Calculated properties

gas-phase DEA reaction CoOF + e⁻ → CoF⁻ + O; ωB97M-V//ωB97X-D3(BJ) (remark: not checked against measurements; unsure, as CCSD(T) disagrees); thermochemical threshold E$_{th}$(0 K): 2.70 eV
S-doped puckered SnS monolayer, S on the Sn sublattice, free-standing; dielectric-dependent range-separated hybrid r²SCAN (remark: the same atoms are lower as another defect; one charge is never the lowest in HSE06 (negative U); an unsure charge correction; such values missed their lab check); double acceptor level (-1/-2) above E$_{v}$: 1.44 eV; double acceptor level (-1/-2) below E$_{c}$: 1.65 eV; ε(-1/-2) − E$_{vac}$: -4.23 eV
the gas-phase ion-pair formation e⁻ + InI → In⁺ + I⁻ + e⁻; r²SCAN-D4//ωB97X-D3(BJ) (remark: not checked against measurements); thermochemical threshold E$_{th}$(0 K): 6.17 eV
In-Ga-O in the amorphous phase (In:Ga at. ratio 1:1), O atom (bonded to 1 In and 2 Ga; 3.51 Å from the defect) at an O vacancy holding one H (charge -1; as H on metal; the missing O was bonded to 1 In and 2 Ga; nearest metals In at 1.5 Å, Ga at 1.7 Å, Ga at 2.7 Å, Ga at 3.5 Å and In at 3.7 Å); DFT-r2SCAN (remark: such values missed their lab check; a learned potential made the glass; metals trap two of the electrons, and in HSE06 such forms are almost never as stable as charge +1); ¹⁷O C_Q: 4.57 MHz; η$_{Q}$: 0.62
BaTiO$_{3}$ in P4mm, No. 99, tetragonal perovskite structure, in tension along [100], other stresses relaxed; DFT-PBEsol (remark: in r2SCAN the structure is unstable, or nearly so, even before it's strained); true stress at 1% tensile strain: 2.27 GPa; true stress at 2.5% tensile strain: 5.41 GPa; true stress at 5% tensile strain: 9.85 GPa; true stress at 7.5% tensile strain: 13.4 GPa; true stress at 10% tensile strain: 16.2 GPa; true stress at 12.5% tensile strain: 18.2 GPa
beta-Ga$_{2}$O$_{3}$, oxygen vacancies, threefold-coordinated O site with two tetrahedral Ga neighbors, +2 charge state, free-carrier scattering neglected, defect concentration 1×10²⁰ cm⁻³, directionally averaged; PBEsol (partly with r²SCAN force constants) + T-matrix and Boltzmann transport (remark: the same calculation in r2SCAN missed its lab check on dopants that give free carriers; the defect's scattering is probably a little low; probably a little high, from the phonon mesh; a lower structure may have been missed; this charge state may not be the stable one); suppression of the phonon thermal conductivity at 300 K: 26 %; added lattice thermal resistivity Δ(1/κ$_{L}$) at 300 K: 21 m K/kW
bare W(100), one impact of a neutral 8 eV He atom, incident along the normal, on a line that passes 0.70 Å from W at the top and 1.64 Å from W 1.5 Å below the top, slab at 0 K, depths below the host's highest atom, negative above it; r²SCAN molecular dynamics (remark: one trajectory, not a mean); potential energy gained by the system at time 88.6 fs: 0.23 eV
OH-terminated amorphous SiO$_{2}$ (4.1 OH nm⁻²), reaction O-H* + Ru(acac)3 → O-Ru(acac)2* + Hacac (Ru(acac)3 = tris(acetylacetonato)ruthenium) at a full inhibitor layer of bis(dimethylamino)dimethylsilane (bound by SiMe2(NMe2)2 + H* → SiC4H12N* + C2H7N; 2.1 per nm²), 1.45 nm² slab cell, gas phase at 10 Pa; transition-state theory on HSE06-D3(BJ)//r²SCAN+rVV10 (remark: not checked against measurements; one patch of a glass that a learned potential made; the slab has a lower form; with estimated vibrations); common logarithm of the rate coefficient for the reverse process (per second) at 250 °C: 7.9; log10 of the reactive sticking coefficient at 250 °C: -33.0
AlN(10$\bar{1}$0) surface with every topmost Al capped by one NH$_{2}$ and every topmost N by one H, Hf atom (in C6H18HfN3; bonded to 3 N, and to 2 N of the surface) of the adsorbed product of the step N-H* + Hf(NMe2)4 → N-Hf(NMe2)3* + HNMe2, adsorbed at a surface density of 1.08 × 10¹⁴ per cm²; PBEsol ΔSCF on r²SCAN+rVV10 geometries (remark: not checked against measurements; the product may have lower forms; less sure for a transition metal in a compound); Hf 4f7/2 CLS (reference: Hf bonded to 4 N in gas-phase TDMAHf): -1.21 eV
MgAl$_{2}$O$_{4}$ spinel, lithium substitutional on magnesium; DFT-HSE06 (remark: a lower state may be missing; a further charge may be stable; not checked against measurements); lower end of the stable charge-state range: -1 e
InGaZnO$_{4}$ in the amorphous phase, O atom (bonded to 1 In and 2 Ga; 2.52 Å from the defect) at an O vacancy holding one H (charge -1; as H on metal; the missing O was bonded to 3 In and 1 Ga; nearest metals Ga at 2.0 Å, Ga at 2.2 Å, In at 2.3 Å, In at 2.3 Å and In at 2.9 Å); DFT-r2SCAN (remark: such values missed their lab check; a learned potential made the glass; metals trap two of the electrons, and in HSE06 such forms are almost never as stable as charge +1; includes a lasting rearrangement of the glass); ¹⁷O C_Q: 6.61 MHz; η$_{Q}$: 0.22
unsupported ultrathin film of rutile-phase TiO$_{2}$ (P42/mnm) consisting of 6 cation planes parallel to (100), 2×2 cell, with 3 × (O replaced by 2 F) on each face per 54 Å² cell; r²SCAN+rVV10 (remark: the same calculation in HSE06 missed its lab check; the k-mesh can miss a band edge); ionization energy from the bulk VBM averaged over both surfaces: 8.46 eV
amorphous HfO2 with 6.7 OH per nm², reaction O-H* + Ru(EtCp)2 → O-Ru(EtCp)* + EtCpH (Ru(EtCp)2 = bis(ethylcyclopentadienyl)ruthenium) at a full inhibitor layer of aniline (bound by aniline + OH* → C6H6N* + H2O; 4.2 per nm²), less one molecule per cell,, 1.19 nm² cell; rev-vdW-DF2//r²SCAN+rVV10 (remark: not checked against measurements; one patch of a glass that a learned potential made); reaction energy from the separated reactants to the adsorbed products: 0.95 eV; net reaction energy with reactants and products at infinite separation: 1.68 eV
methyl-terminated OSG (SiCOH) with Me/Si ≈ 0.33 (Si$_{30}$C$_{10}$O$_{55}$H$_{30}$ cell), reaction Si-CH3 + NH3 → Si-NH2 + CH4 of one molecule with one Si-CH3 bond, scissile bond of 1.83 Å chosen to give a low-energy product, attacked Si center bearing 3 O and 1 C, departing C bearing 3 H and 1 Si, angled 109°, 112° and 113° from that bond; r²SCAN+rVV10 (remark: the glass is a bond-switching model); calculated E$_{g}$ (Γ point, unreacted cell without the molecule): 6.16 eV; calculated E$_{g}$(Γ) of the cell in the reactant complex: 5.27 eV; calculated E$_{g}$(Γ) at the transition state: 4.41 eV; calculated band gap E$_{g}$ of the simulation cell (Γ point, product): 5.10 eV
cyclo[C(CCH)CCHCHCH]_ads → cyclo[C(CC)CCHCHCH]_ads + H_ads at the Al/Co-terminated CoAl(110) surface; RPBE//rev-vdW-DF2; activation energy from the adsorbed reactant: 1.13 eV
Sc-substituted polar orthorhombic Hf$_{0.5}$Zr$_{0.5}$O$_{2}$ with Sc on 6.25% of cation sites and 1.56% of the O sites vacant to compensate it, biaxially strained (+1%) (111) film, single Hf$_{15}$Zr$_{15}$Sc$_{2}$O$_{63}$ SQS, coherent polarization reversal, O-crossing path through Pbcm (cation planes traversed); DFT-r2SCAN (remark: not checked against measurements); switching barrier E$_{b}$: 165.2 meV per formula unit; E$_{reversed}$ − E$_{initial}$ (dopants fixed in place): -0.5 meV per formula unit; spontaneous polarisation along c, taken as half the switched charge: 69.2 μC cm⁻²
amorphous oxide with a metal composition of In:Ga:Zn = 1:1:4, O atom (bonded to 1 In, 1 Ga and 2 Zn; 2.78 Å from the defect) at an O vacancy (charge 0; the missing O was bonded to 1 In, 1 Ga and 1 Zn; nearest metals In at 1.1 Å, Zn at 1.8 Å, Ga at 2.9 Å, Zn at 3.1 Å and Zn at 3.3 Å); LAK on r²SCAN geometries (remark: such values missed their lab check; a learned potential made the glass); ¹⁷O C_Q: -2.07 MHz
electron-impact fragmentation of CrI$_{2}$ gas into the cation CrI⁺ and the atomic anion I⁻; r²SCAN-D4//ωB97X-D3(BJ) (remark: not checked against measurements); thermochemical threshold E$_{th}$(0 K): 7.42 eV
Mo(110) (clean surface), benzenethiol adsorbed, 1.12 nm² slab cell, gas phase at 10 Pa; transition-state theory on rev-vdW-DF2//r²SCAN+rVV10 (remark: this method missed its lab check on desorption); log10 of the equilibrium site occupancy (fraction of sites) by the intact molecule at 250 °C, neglecting reactions: 0.0
amorphous Si2N2O with 1.7 NH2, 3.4 OH and 3.4 NH per nm², etch step (*NH)2(*O)Si(OH) + HF(g) + H2O(g) → (*NH)(*O)SiF(OH) + *NH2 + H2O(g) (HF breaking the Si-N back bond, with H2O as the proton's relay), at the Si that starts bonded to O at 1.62, O at 1.66, N at 1.70 and N at 1.73 Å, whose 1.73 Å bond breaks, 1.18 nm² cell; transition-state theory on rev-vdW-DF2//r²SCAN+rVV10 (remark: r2SCAN+rVV10 missed its lab check on barriers; its edge-sharing tetrahedra may be unusually reactive; one patch of a glass that a learned potential made; one site of one small amorphous model; the surface is metastable, as it has a lower form); log10 k (k in s⁻¹, reaction from the adsorbed state, 25 °C): -5.5; log10 k (k in s⁻¹, reaction from the adsorbed state, 250 °C): 1.6; log10 k (k in s⁻¹, reaction from the adsorbed state, 600 °C): 5.2
t-HfO$_{2}$:Ca (P42/nmc) with 6.25% Ca on the cation sublattice and 3.12% charge-compensating V_O on the O sublattice, on a (001) polar-phase template at 0% epitaxial strain, in its own energetically favored orientation, one Hf$_{30}$Ca$_{2}$O$_{62}$ quasirandom configuration; r²SCAN+rVV10 (remark: the tetragonal cell is distorted, and is tetragonal only on average); theoretical density: 9.983 g/cm3; effective frequency of the polar lattice vibrations: 266 cm⁻¹
α-Al2O3 in R-3c, Zr on Al's site, charge +1; DFT-r2SCAN; Zr displacement from the ideal lattice site: 0.17 angstrom
adlayer of Cp on Si-terminated TiSi(210) (axes b < c < a), A = 1.95 nm²; rev-vdW-DF2 (remark: not checked against measurements); ΔE$_{f}$ per adsorbate at 0.5 nm^-2 vs. CH$_{4}$(g) and H$_{2}$(g), mean: 4.59 eV; ΔE$_{f}$ per adsorbate at 1.0 nm^-2 vs. CH$_{4}$(g) and H$_{2}$(g), mean: 4.59 eV; ΔE$_{f}$ per adsorbate at 1.5 nm^-2 vs. CH$_{4}$(g) and H$_{2}$(g), mean: 4.61 eV; ΔE$_{f}$ per adsorbate at 2.1 nm^-2 vs. CH$_{4}$(g) and H$_{2}$(g), mean: 4.63 eV; ΔE$_{f}$ per adsorbate at 2.6 nm^-2 vs. CH$_{4}$(g) and H$_{2}$(g), mean: 4.77 eV
amorphous oxide with a metal composition of In:Ga:Zn = 5:1:3, Zn atom (bonded to 4 O; to 5 O without the defect; 2.51 Å from the defect) at an O vacancy (charge 0; the missing O was bonded to 2 In, 1 Ga and 1 Zn; nearest metals Ga at 1.8 Å, In at 2.1 Å, In at 2.1 Å, Zn at 2.5 Å and Ga at 3.5 Å); HSE06 on r²SCAN geometries (remark: such values missed their lab check; a learned potential made the glass); nuclear quadrupole coupling constant C_Q of ⁶⁷Zn: 39.8 MHz
the gas-phase dissociative electron attachment e⁻ + HfCp2(OH)2 → HfCp(OH)2 + Cp⁻; PBE0-D3(BJ)//ωB97X-D3(BJ) (remark: not checked against measurements); thermochemical threshold E$_{th}$(0 K): 1.84 eV
amorphous oxide with a metal composition of In:Ga:Zn = 1:4:1, In atom (neighbours O at 2.10, 2.10, 2.12, 2.14 and 2.17 Å; nearest metal Ga at 3.26 Å; 4.43 Å from the defect) at an O vacancy (charge +1; the missing O was bonded to 3 Ga and 1 Zn; nearest metals Ga at 1.7 Å, Ga at 2.0 Å, Ga at 2.4 Å, Zn at 2.6 Å and Ga at 3.6 Å); HSE06 on r²SCAN geometries (remark: not checked against measurements; a learned potential made the glass; this method's Ga and In couplings were 30 to 70% too small in two measured radicals; the isotropic part lacks core polarization; this form is never the stable one in HSE06); Fermi contact term for ¹¹⁵In: 90.0 MHz; principal hyperfine parameter A$_{ii}$ of ¹¹⁵In (smallest in magnitude): 88.0 MHz; principal ¹¹⁵In hyperfine coupling constant of intermediate magnitude: 88.0 MHz; strongest principal hyperfine coupling to the indium-115 nucleus: 93.0 MHz
Co-doped m-ZrO$_{2}$ (P21/c), 6.25 cat% Co, with 3.12% compensating O vacancies, no applied stress, one SQS realization with cell contents Zr$_{30}$Co$_{2}$O$_{62}$; DFT-PBEsol (remark: not checked against measurements); calculated band gap E$_{g}$ (counting any defect levels): 0.85 eV
solid C6H20N4Si (SMILES CN(C)N[Si](C)(C)NN(C)C), crystal of discrete molecules packed in P$\bar{1}$, 2 f.u. in the primitive cell; rev-vdW-DF2; average length of the Si–N bonds: 1.736 angstrom; average length of the Si–C bonds: 1.874 angstrom; closest approach of nitrogen and hydrogen atoms in different molecules: 2.23 angstrom; closest approach of carbon and hydrogen atoms in different molecules: 2.80 angstrom; shortest nonbonded H...H distance between molecules: 2.31 angstrom
lone nickel (Ni) atom on free-standing pristine monolayer 1H-WSe$_{2}$, lattice stretched 6% in both in-plane directions; rev-vdW-DF2 on r²SCAN+rVV10 geometries (remark: not checked against measurements); cross-layer diffusion barrier starting at the landing site: 0.77 eV
substitutional Ni at the Si site 4.2 Å below the Si-terminated (011) surface of MnP-type RhSi, b < a < c setting; RPBE on rescaled rev-vdW-DF2 geometries (remark: the same calculation in rev-vdW-DF2 missed its lab check on pure metals); ΔE$_{subst}$ with ferromagnetic Ni(s) as source and Si(s) as sink: 2.59 eV
zinc blende GaAs, fluorine substitutional on arsenic, charge +2, atom: As with 4 Ga at 2.39 to 2.49 Å, 4.7 Å from the defect; r²SCAN ΔSCF (remark: such values missed their lab check; one k-point can split like atoms by about 0.3 eV); As 3d core-level shift relative to the perfect crystal: 0.57 eV; initial-state As 3d binding-energy shift with respect to the pristine crystal: 0.58 eV; core-hole screening component of the arsenic 3d XPS chemical shift vs. the defect-free crystal: -0.01 eV
clean RuAl(110) surface, O atom (bonded to N, and to Ru of the surface) of intact adsorbed Co(CO)3(NO), adsorbed at a surface density of 1.00 × 10¹⁴ per cm²; r²SCAN ΔSCF on r²SCAN+rVV10 geometries (remark: its lab check passed, but had no case like this; at best metastable, as a reacted form is lower); O 1s core-electron binding energy (CEBE) from E$_{F}$ on a scale anchored to one measured line: 530.82 eV